compound	symmetry	theory	remark	effective mass of electrons [m_0]
RbTlGeCl5Br	Imm2, no. 44	r2SCAN	-	0.49
MgZnCd5O7	Cm, no. 8	r2SCAN+D4	-	0.12
Rb3K2AgBiSb	R3m, no. 160	PBEsol	-	0.14
YInSe2	R-3m, no. 166	PBEsol	doubtful	0.60
LiCaP	P4/nmm	PBEsol	-	0.20
K2TlInBr4	P2/m, no. 10	r2SCAN	-	0.44
HfS2BrCl	P1, no. 1	HLE17	doubtful	3.38
InGa3BAs5	Cm, no. 8	r2SCAN+D3(BJ)-ATM	-	0.09
ordered In0.2Al0.8N	R3m, no. 160	PBEsol	-	0.28
CdTiWO6	P312, no. 149	PBEsol	doubtful	1.40
K3SeO4H	P-43m, no. 215	SG4	doubtful	4.02
KCdSbCl6	P312, no. 149	SCAN	doubtful	1.21